Calculated properties

[r²SCAN] Cl substituting for Mo at the coincidence interface of tetragonal MoSi2(110) with Si-terminated 3C-SiC(111), solute at the most open of the Mo sites, 0.71 nm² of interface per solute, matching 4:9 surface unit cells, rotated 0.1°, SiC at -2% and -2.3% strain (remark: not checked against measurements; an idealized interface, with no sites tried inside the SiC; the solute relaxes over 1 Å off that site): segregation energy from substitutional solution in the MoSi2 bulk (negative when the solute is bound) = -4.25 eV